First-principles data

crystal, case, method, remark, result
the reaction CH3C(O)NC* + O* → CH2C(O)NC* + OH* on Ru(10-15), -, harmonic transition-state theory on RPBE//rev-vdW-DF2, "the barrier may be too low, as DFT didn't follow the whole path", "log10 of the forward rate coefficient in s⁻¹ per surface site at 200 °C, for unit coverages of the reactants -4.1; log10 of the forward rate coefficient in s⁻¹ per surface site at 300 °C, for unit coverages of the reactants -1.3; log10 of the forward rate coefficient in s⁻¹ per surface site at 400 °C, for unit coverages of the reactants 0.7; log10 of the site-normalized backward rate constant in s⁻¹ at unit coverages, 300 °C 1.2"
the reaction Al(N(CH3)2)2(EtCp)* → Al(N(CH3)2)2* + (EtCp)* on Al-terminated RuAl(100), -, harmonic transition-state theory on r²SCAN+rVV10//rev-vdW-DF2, the same calculation in rev-vdW-DF2 missed its lab check on barriers, "log10 of the forward rate coefficient in s⁻¹ at 200 °C 7.3; log10 of the forward rate coefficient in s⁻¹ at 300 °C 8.5; log10 of the forward rate coefficient in s⁻¹ at 400 °C 9.4; log10 of the site-normalized backward rate constant in s⁻¹ at unit coverages, 300 °C 9.3; log10 of the reactive sticking probability at 300 °C 0.0"
BHOC(CH3)(CHC(CH3)(O))(ads) → BOC(CH3)(CHC(CH3)(O))(ads) + H(ads) on Ir(111), -, harmonic transition-state theory on RPBE//rev-vdW-DF2, "no saddle, as the path falls straight to the products", "log10 of the forward rate coefficient in s⁻¹ at 200 °C 9.4; log10 of the forward rate coefficient in s⁻¹ at 300 °C 9.9; log10 of the forward rate coefficient in s⁻¹ at 400 °C 10.2; log10 of the site-normalized backward rate constant in s⁻¹ at unit coverages, 300 °C 3.3"
HF* dissociation to F* and H* on the Co/Si-terminated CoSi(100) surface, -, harmonic transition-state theory on optB88-vdW//rev-vdW-DF2, the same calculation in rev-vdW-DF2 missed its lab check on barriers, "log10 of the forward rate coefficient in s⁻¹ at 200 °C 7.8; log10 of the forward rate coefficient in s⁻¹ at 300 °C 8.5; log10 of the forward rate coefficient in s⁻¹ at 400 °C 9.0; log10 of the site-normalized backward rate constant in s⁻¹ at unit coverages, 300 °C -0.8; log10 of the reactive sticking probability at 300 °C -3.4"
the reaction CN* → C* + N* on Si-terminated CoSi2(111) precovered with 16.1 Si per nm², 1.12 nm² cell, harmonic transition-state theory on r²SCAN+rVV10//rev-vdW-DF2, the same calculation in rev-vdW-DF2 missed its lab check on clean surfaces' barriers; the saddle has no imaginary mode on a rigid slab; the surface itself rearranges, log10 of the forward rate coefficient in s⁻¹ at 200 °C -9.5; log10 of the forward rate coefficient in s⁻¹ at 300 °C -5.9; log10 of the forward rate coefficient in s⁻¹ at 400 °C -3.3
H transfer from N2H4* to Me-amd* to form HMe-amd* and NH2NH* on Rh(111), "HMe-amd: N,N'-dimethylacetamidine, Me-amd: N,N'-dimethylacetamidinate", harmonic transition-state theory on r²SCAN+rVV10//rev-vdW-DF2, the same calculation in rev-vdW-DF2 missed its lab check on barriers; the slab's lower magnetic state isn't used, "log10 of the forward rate coefficient in s⁻¹ per surface site at 200 °C, for unit coverages of the reactants 7.1; log10 of the forward rate coefficient in s⁻¹ per surface site at 300 °C, for unit coverages of the reactants 7.7; log10 of the forward rate coefficient in s⁻¹ per surface site at 400 °C, for unit coverages of the reactants 8.1; log10 of the site-normalized backward rate constant in s⁻¹ at unit coverages, 300 °C 6.3"
Al(C2H5)Br(ads) → AlBr(ads) + C2H5(ads) on Al3Ta(110) with Al termination, -, harmonic transition-state theory on optB88-vdW//rev-vdW-DF2, the same calculation in rev-vdW-DF2 missed its lab check on barriers; the saddle has no imaginary mode on a rigid slab, log10 of the forward rate coefficient in s⁻¹ at 200 °C 3.5; log10 of the forward rate coefficient in s⁻¹ at 300 °C 5.0; log10 of the forward rate coefficient in s⁻¹ at 400 °C 6.1
dissociation step *Al(CH3)3 → *Al(CH3)2 + *CH3 on the (110) facet of RhAl terminated by both Al and Rh, -, harmonic transition-state theory on optB88-vdW//rev-vdW-DF2, the same calculation in rev-vdW-DF2 missed its lab check on barriers, "log10 of the forward rate coefficient in s⁻¹ at 200 °C 12.8; log10 of the forward rate coefficient in s⁻¹ at 300 °C 12.8; log10 of the forward rate coefficient in s⁻¹ at 400 °C 12.8; log10 of the site-normalized backward rate constant in s⁻¹ at unit coverages, 300 °C 12.7; log10 of the reactive sticking probability at 300 °C 0.0"
splitting of chemisorbed CH2NH2 into adsorbed CH2NH and a hydrogen adatom on Al-terminated θ-CuAl2(001), -, harmonic transition-state theory on rev-vdW-DF2, this method missed its lab check on barriers, "log10 of the forward rate coefficient in s⁻¹ at 200 °C 5.0; log10 of the forward rate coefficient in s⁻¹ at 300 °C 6.4; log10 of the forward rate coefficient in s⁻¹ at 400 °C 7.4; log10 of the site-normalized backward rate constant in s⁻¹ at unit coverages, 300 °C 0.7"
the reaction Hacac* → acac* + H* on Mo(321), "Hacac: acetylacetone (enol), acac: acetylacetonate", harmonic transition-state theory on rev-vdW-DF2, this method missed its lab check on barriers, "log10 of the forward rate coefficient in s⁻¹ at 200 °C 9.4; log10 of the forward rate coefficient in s⁻¹ at 300 °C 10.1; log10 of the forward rate coefficient in s⁻¹ at 400 °C 10.5; log10 of the site-normalized backward rate constant in s⁻¹ at unit coverages, 300 °C -1.8; log10 of the reactive sticking probability at 300 °C 0.0"
cyclo[CCCHCHCH]* -> CCHCHCHC* on Al/Ni-terminated NiAl(110), -, harmonic transition-state theory on rev-vdW-DF2, this method missed its lab check on barriers, log10 of the forward rate coefficient in s⁻¹ at 200 °C 6.0; log10 of the forward rate coefficient in s⁻¹ at 300 °C 7.2; log10 of the forward rate coefficient in s⁻¹ at 400 °C 8.1; decadic logarithm of the backward rate coefficient in s⁻¹ at 300 °C 6.2
the reaction NbBr5* + Si* → NbBr4* + SiBr* on Si-terminated NbSi2(10-12), -, harmonic transition-state theory on r²SCAN+rVV10//rev-vdW-DF2, the same calculation in rev-vdW-DF2 missed its lab check on barriers; further bonds break past the saddle, "log10 of the forward rate coefficient in s⁻¹ per surface site at 200 °C, for unit coverages of the reactants 7.8; log10 of the forward rate coefficient in s⁻¹ per surface site at 300 °C, for unit coverages of the reactants 8.7; log10 of the forward rate coefficient in s⁻¹ per surface site at 400 °C, for unit coverages of the reactants 9.3; log10 of the site-normalized backward rate constant in s⁻¹ at unit coverages, 300 °C -0.1"
dissociation of adsorbed CH2CO into adsorbed CH2C and O on Co(0001), -, harmonic transition-state theory on rev-vdW-DF2, this method missed its lab check on barriers, "log10 of the forward rate coefficient in s⁻¹ at 200 °C 4.2; log10 of the forward rate coefficient in s⁻¹ at 300 °C 5.8; log10 of the forward rate coefficient in s⁻¹ at 400 °C 6.9; log10 of the site-normalized backward rate constant in s⁻¹ at unit coverages, 300 °C -0.4; log10 of the reactive sticking probability at 300 °C -0.1"
"CH3CH(CH3)O* → CH3C(CH3)O* + H* on C49 TiSi2(021) (Si-terminated, a < c < b setting)", -, harmonic transition-state theory on RPBE//rev-vdW-DF2, -, log10 of the forward rate coefficient in s⁻¹ at 200 °C -1.9; log10 of the forward rate coefficient in s⁻¹ at 300 °C 0.7; log10 of the forward rate coefficient in s⁻¹ at 400 °C 2.6
reaction Sc(Cp)* → Sc* + (Cp)* on Al/Sc-terminated Al3Sc(111), -, harmonic transition-state theory on RPBE//rev-vdW-DF2, a much lower path may exist; DFT didn't follow the whole path, "log10 of the forward rate coefficient in s⁻¹ at 200 °C -10.4; log10 of the forward rate coefficient in s⁻¹ at 300 °C -6.4; log10 of the forward rate coefficient in s⁻¹ at 400 °C -3.6; log10 of the site-normalized backward rate constant in s⁻¹ at unit coverages, 300 °C 7.5"
the reaction Ta(NH)F5* → Ta(NH)F4* + F* on N-terminated ε-TaN(10-11), -, harmonic transition-state theory on optB88-vdW//rev-vdW-DF2, "the same calculation in rev-vdW-DF2 missed its lab check on barriers; the barrier may be far too high, as the path may not begin at the reactant's lowest pose", "log10 of the forward rate coefficient in s⁻¹ at 200 °C 7.4; log10 of the forward rate coefficient in s⁻¹ at 300 °C 8.3; log10 of the forward rate coefficient in s⁻¹ at 400 °C 9.0; log10 of the site-normalized backward rate constant in s⁻¹ at unit coverages, 300 °C -2.8"
surface reaction CH3N* → CH2N* + H* on the Si-terminated IrSi(011) surface (axes b < a < c), -, harmonic transition-state theory on rev-vdW-DF2, this method missed its lab check on barriers, "log10 of the forward rate coefficient in s⁻¹ at 200 °C 9.3; log10 of the forward rate coefficient in s⁻¹ at 300 °C 9.9; log10 of the forward rate coefficient in s⁻¹ at 400 °C 10.3; log10 of the site-normalized backward rate constant in s⁻¹ at unit coverages, 300 °C 7.2"
surface reaction CH2NC* → CHNC* + H* on the Ni-terminated δ-Ni2Si(100) surface (axes b < a < c), -, harmonic transition-state theory on rev-vdW-DF2, this method missed its lab check on barriers, "log10 of the forward rate coefficient in s⁻¹ at 200 °C 6.0; log10 of the forward rate coefficient in s⁻¹ at 300 °C 7.2; log10 of the forward rate coefficient in s⁻¹ at 400 °C 8.0; log10 of the site-normalized backward rate constant in s⁻¹ at unit coverages, 300 °C 10.4"
the reaction (CH3)3CN* → CH3C(CH2)(CH3)N* + H* on Mo/N-terminated β-Mo2N(001), -, harmonic transition-state theory on rev-vdW-DF2, this method missed its lab check on barriers, "log10 of the forward rate coefficient in s⁻¹ at 200 °C 5.5; log10 of the forward rate coefficient in s⁻¹ at 300 °C 6.8; log10 of the forward rate coefficient in s⁻¹ at 400 °C 7.7; log10 of the site-normalized backward rate constant in s⁻¹ at unit coverages, 300 °C 5.2"
the reaction MoH(Cp)* → MoH* + (Cp)* on Si-terminated hexagonal MoSi2(10-11), -, harmonic transition-state theory on optB88-vdW//rev-vdW-DF2, the same calculation in rev-vdW-DF2 missed its lab check on barriers; the saddle has no imaginary mode on a rigid slab, "log10 of the forward rate coefficient in s⁻¹ at 200 °C -13.3; log10 of the forward rate coefficient in s⁻¹ at 300 °C -8.6; log10 of the forward rate coefficient in s⁻¹ at 400 °C -5.4; log10 of the site-normalized backward rate constant in s⁻¹ at unit coverages, 300 °C 10.4"
reaction (Cp)* → CHCHCHCHCH* on N/Ti-terminated TiN(100), -, harmonic transition-state theory on rev-vdW-DF2, this method missed its lab check on barriers, log10 of the forward rate coefficient in s⁻¹ at 200 °C -12.8; log10 of the forward rate coefficient in s⁻¹ at 300 °C -8.4; log10 of the forward rate coefficient in s⁻¹ at 400 °C -5.3; decadic logarithm of the backward rate coefficient in s⁻¹ at 300 °C 11.0
dissociation of CuO(Me-amd)* into Cu(Me-amd)* and O* on the Cu(111) surface, "Me-amd: N,N'-dimethylacetamidinate", harmonic transition-state theory on rev-vdW-DF2, this method missed its lab check on barriers, "log10 of the forward rate coefficient in s⁻¹ at 200 °C 4.6; log10 of the forward rate coefficient in s⁻¹ at 300 °C 6.0; log10 of the forward rate coefficient in s⁻¹ at 400 °C 7.0; log10 of the site-normalized backward rate constant in s⁻¹ at unit coverages, 300 °C 11.1"